Computed values

formula; symmetry; system; method; remark; ω_max(Γ) [cm^-1]
CaZn5O6; C222; -; rigid-ion Morse (force field); without LO-TO splitting; 649
CaAl2O4; P21/m; -; rigid-ion Morse (force field); without LO-TO splitting; 841
CuOTeY; P4/nmm, #129; P = 5 GPa; Hartree-Fock; without LO-TO splitting; 518
ordered Mg0.2Zn0.8S0.6Se0.4; R3m, #160; -; r2SCAN meta-GGA; without LO-TO splitting; 386
CuZn2Zr3; P4mm, #99; -; MACE-MPA-0 (machine-learned potential); without LO-TO splitting; 166
AlBiO3; C2/m; +1% biaxial strain in the (001) plane; SevenNet-0 (machine-learned potential); without LO-TO splitting; 603
ordered Cd0.4Hg0.4Zn0.2Se; Cm, #8; -; r2SCAN meta-GGA; without LO-TO splitting; 206
gallium monochloride; C2/m, #12; shear strain of +2.4% between the [100] and [010] directions; HSE06+D3; without LO-TO splitting; 321
CdHgMgTe3; Imm2, #44; -; r2SCAN meta-GGA; without LO-TO splitting; 258
AuBa2IrN; P4/mmm, #123; -; HSE06 hybrid DFT; without LO-TO splitting; 821
FeHfNiSi2; I-4m2, #119; -; HSE06 hybrid DFT; without LO-TO splitting; 536
Ga2InN6Y3; C2/m, #12; -; r²SCAN+D3(BJ)-ATM; without LO-TO splitting; 675
ordered AuMg0.5Zn0.5As; P-4m2, #115; -; HSE12s; without LO-TO splitting; 222
SrLi2GeS2Se2; C2; -; r2SCAN meta-GGA; without LO-TO splitting; 389
N2Na2Si; C2/m, #12; -; DFT (PBEsol); "doubtful: it relaxed to a cell whose proportions differ from the given one's by over 8%; without LO-TO splitting"; 1239
Pd2W; Immm, #71; (001) in-plane biaxial strain of +3%, no out-of-plane cell relaxation; DFT (PBEsol); without LO-TO splitting; 213